Computed values

When RbMgBi (P4/nmm) is calculated with PBE0, the theoretical direct band gap is 1.567 eV.
When Rb3BiSbCl9 (P3m1) (in the Cs3BiSbCl9 lattice) is calculated with HSE06@PBE, the theoretical direct band gap is 3.699 eV.